First-principles data

Interstitial Ag at the core of the 30° Shockley partial dislocation with Zn core atoms in cubic ZnS [F$\bar{4}$3m, cubic] (Burgers vector 1/6⟨112⟩, line along ⟨110⟩, glide plane (111), core structure: glide set, unreconstructed, one defect per 15.2 Å of line) was studied in DFT-r2SCAN, where its nearest-neighbor distance of Ag at the dislocation core, charge state +1 equals 2.56 Å, its Löwdin charge on Ag at the dislocation core in charge state +1 equals 0.54 e, its core-centre distance of the minimum-energy site, charge +1 equals 1.7 Å and its excess Voronoi volume of its most stable site in the clean dislocation core, for charge state +1 equals 5.2 %.
Ag interstitial in a-Si$_{3}$N$_{4}$ (net charge +2, mean of per-cell minimum-energy sites) was studied in DFT-r2SCAN (remark: this method missed its lab check; a learned potential made the glass; charge or spin leaves the guest in some cells; the guest binds to a flaw of the glass in some cells), where its nearest-neighbour distance from Ag equals 2.23 Å.
Ag_Ge at the 90° Shockley partial in cubic Ge [Fd$\bar{3}$m, cubic] (Burgers vector 1/6⟨112⟩, line along ⟨110⟩, glide plane (111), core structure: glide set, with the double-period reconstruction, one defect per 16.1 Å of line) was studied in DFT-r2SCAN, where its shortest interatomic distance from Ag in the bulk crystal (charge state -1) equals 2.46 Å and its q_Löwdin(Ag), bulk, defect charge -1 equals 0.73 e.
Within DFT-r2SCAN, an extra Ag atom in hydrogenated amorphous carbon (a-C:H) with 36% H (charge -1, mean over cells' lowest sites) (remark: this method missed its lab check; the glass is a bond-switching model) is found to have a nearest-neighbour distance from Ag of 1.65 Å.